First-principles data

Crystal	Symmetry	Case	Method	Remark	Surface energy [J/m²]
beta-Nb2C	P-31m	(10-10) surface, 6.2 Å film	PBEsol	-	3.3
SbGaS2Te	Cc	(010) surface, 9.3 Å film	HISS	doubtful: it includes the strain energy of another functional's geometry	0.0
BaNiO5Y2	Immm, #71	(100) facet, 5.6 Å film	HSE06	not the ground state	1.4
Ca2GePd2	C2/c, #15	(100) facet, 9.4 Å film	r2SCAN+SOC	doubtful: it includes the strain energy of another functional's geometry	0.9
Mo3Ti	P2_1/m, #11	(010) facet, 8.8 Å film	r2SCAN	-	2.7
copper germanium sulfide (Cu2GeS3)	Imm2, #44	(100) facet, 7.5 Å film	N12	doubtful: it includes the strain energy of another functional's geometry	0.3
C3GeSi4	Pmn2_1, #31	(100) facet, 8.0 Å film	PBEsol	-	1.5
Bi2Ge2O7	C2/m	(110) surface, 17.0 Å film	HSE06	-	0.4
As2TiZr	P-3m1, #164	(11-20) facet, 5.5 Å film	LDA	doubtful: it includes the strain energy of another functional's geometry	1.8
GaIr3Y2	P6_3/mmc, #194	(10-10) facet, 14.2 Å film	PET-MAD-S 1.6 (machine-learned potential)	-	2.0
Cl2H2MnO	Pnma, #62	(100) facet, 13.3 Å film	HSE06	-	0.2
Ga2LaNi2Sc	P-3m1, #164	(10-10) facet, 3.7 Å film	PBEsol	-	1.7
InMgSc2	Pmmm, #47	(110) facet, 5.2 Å film	PBEsol	-	1.2
HgS3Sn2	I4/mmm, #139	(110) facet, 11.5 Å film	vdW-DF-cx	doubtful: it includes the strain energy of another functional's geometry	0.4
MnPdTe4	C2/m	(010) surface, 8.0 Å film	r2SCAN	-	0.5
CLa6N2	P-1, #2	(110) facet, 12.4 Å film	HSE06	doubtful: it includes the strain energy of another functional's geometry	0.7
HfInIr2	I4/mmm, #139	(100) facet, 8.6 Å film	rev-vdW-DF2	doubtful: it includes the strain energy of another functional's geometry	2.2
sodium aurate (NaAuO2)	Cmcm, #63	(100) facet, 7.2 Å film	PBEsol	-	0.2
Ag4AuBa5	P4/mmm, #123	(110) facet, 5.6 Å film	PBEsol	-	0.4
AsClSr2	R-3m, #166	(11-20) facet, 4.5 Å film	HISS	doubtful: it includes the strain energy of another functional's geometry	0.6
CoHfMnNb	F-43m, #216	(110) facet, 4.3 Å film	HSE06	doubtful: it includes the strain energy of another functional's geometry	1.8
Cd2Hg2MgTe5	R3m, #160	(11-20) facet, 4.6 Å film	r2SCAN	-	0.2
AsGaNa	C2/m, #12	(001) facet, 21.3 Å film	HISS	doubtful: it includes the strain energy of another functional's geometry	0.2
CsO3Br	R3m	(11-20) surface, 16.1 Å film	MACE-MPA-0 (machine-learned potential)	-	0.2